First-principles data

| crystal | space group | functional | remark | enthalpy of formation [eV/atom] |
|---|---|---|---|---|
| yttrium titanium nitride (YTiN) | P4/nmm | MACE-MPA-0 (machine-learned potential) | - | -1.11 |
| intermetallic HfTi2Zn3 | P4/mmm | optB88-vdW | doubtful: it includes the strain energy of another functional's geometry | -0.20 |
| cesium cobalt oxide (CsCoO2) | P4/nmm | r²SCAN | not the ground state | -1.34 |
| Ta4Nb2C3 | P3m1 | LDA | - | -0.62 |
| Al3Ga3P4As2 | P3m1 | r²SCAN | - | -0.59 |
| AlB4P4Sb | I-4 | r²SCAN | - | -0.25 |
| rubidium lithium cadmium telluride (RbLiCdTe2) | I-4m2 | PBEsol | - | -0.85 |
| intermetallic IrCo2Al3 | Cmmm | HSE06 | - | -0.68 |
| copper tin antimonide (CuSnSb) | Pmn21 | r²SCAN | - | 0.08 |
| intermetallic MoW2Co | Ama2 | SevenNet-0 (machine-learned potential) | - | -0.06 |
| tetragonal CsAgCl2 | - | MACE-MPA-0+D3(BJ) (machine-learned potential) | - | -1.39 |
| intermetallic Y3CuZn2 | P4/mmm | HSE06 | - | -0.34 |
| Ga3SbTe2 | P-3m1 | PBEsol | - | -0.14 |
| W3TaGeSi7 | P4mm | PBEsol | - | -0.42 |
| intermetallic FePt2Cu | P4/mmm | r2SCAN+rVV10 | doubtful: it includes the strain energy of another functional's geometry | -0.28 |
| Ag2Hg2P2Se7S | P1 | rMS-RPBEl | doubtful: it includes the strain energy of another functional's geometry | -0.07 |
| strontium copper silver arsenide (Sr3Cu2AgAs3) | R32 | r2SCAN+D3(BJ) | - | -0.91 |
| MgAl2Se4 | I-42m | r2SCAN+D3(BJ) | - | -1.14 |
| lanthanum thallium sulfide (LaTlS2) | R3m | PBEsol | - | -1.48 |
| intermetallic Cu2Ga2Sn | P-3m1 | HSE06 | - | 0.06 |
| intermetallic IrAl2 | Fm-3m | revTPSS | - | -0.58 |
| ordered GaSe0.25S0.75 | Cm | r2SCAN+rVV10+SOC | - | -0.78 |
| strontium iridium nickel phosphide (SrIrNiP2) | I-4m2 | LDA | - | -0.83 |
| Y2RhSi2 | P4/mbm | HSE06 | - | -1.07 |